Calculated properties

## CoPtNi3 (space group No. 107)
TM results
density of electronic states g(E) within roughly 0.2 eV on either side of the Fermi level: 1.352 states/eV per atom
spin polarization around the Fermi energy: -72.61 %
highest spin magnetic moment among all atomic sites: 1.804 μ_B

## Au2Sb (space group P63/mmc)
rVV10 results
remark: doubtful: it includes the strain energy of another functional's geometry
E_form: 0.04 eV per atom

## Ni2Co3Ru5 (space group No. 38)
PBEsol results
calculated density: 11.19 g cm⁻³
mean distance to the closest neighbouring atom: 2.523 angstrom
lattice parameter a: 3.621 angstrom
lattice constant b: 3.628 angstrom
cell parameter along the c axis: 18.06 angstrom
average distance from Ru to its 12 nearest neighbors: 2.570 angstrom

## AgPd2AuO4 (space group No. 10), neutral Va_O center (4-fold site), 24-atom cell, chemical potentials of the pure elements
BLYP results
remark: doubtful: it includes the strain energy of another functional's geometry
E_form: 1.07 eV

## Ag4Zn5 (space group I4/mmm), Au substituting for Zn (next to 4 Ag and 8 Zn), 1 in 15
r²SCAN+rVV10 results
energy of substitution: -0.20 eV

## Cd4Hg3Se2Te5 (space group No. 1), neutral Va_Te center (site 5 of 5), 28-atom cell, chemical potentials of the pure elements
r²SCAN results
E_form: 1.46 eV

## K2Al2Se3S (space group No. 1)
PET-OMat-S (machine-learned potential) results
S-wave velocity of the polycrystalline material: 1.665 km/s
ΘD (elastic): 176.2 K

## AlBiO3 (space group No. 12)
HSE06 results
average distance from Bi to its 3 nearest neighbors: 2.173 angstrom

## Ca6NiAs2 (space group No. 189), neutral Va_As center, 27-atom supercell
PBEsol results
density of electronic states g(E) within roughly 0.4 eV on either side of the Fermi level: 0.541 states/eV per atom

## Rb2AgCoCl6 (space group No. 225), Zn_Co center, substitution level 1/4
r²SCAN results
lattice parameter a: 9.998 angstrom
average nearest-neighbor distance at the 6-coordinate dopant site: 2.460 angstrom
change in average atomic volume: 3.049 %

## BaIr2Sn2(1 0 0) surface (space group No. 139), film thickness 8.9 Å
PBEsol results
work function Φ: 3.76 eV

## SrMg2As2(10-11) surface (space group No. 164), film thickness 13.5 Å
HSE06 results
calculated band-gap energy: 2.06 eV